fluorinated monoclinic HfO2(001) surface with 7.6 bridging F atoms per nm², surface Hf atom (bonded to 5 O and 2 F, and to F of the adsorbate; 1.5 Å below the adsorbate-free surface's top heavy atom) beside intact adsorbed MoF6, coverage 0.95 per nm²; r²SCAN on r²SCAN+rVV10 geometries (remark: one of several forms of this termination; the surface is metastable, as it has a lower form; partly dissociated, with a bond stretched by over 18%; at best metastable, as a reacted form is lower); Bader charge of Hf (ground state) 2.71 e; Bader charge of Hf (with the core hole, counting its charge) 2.89 e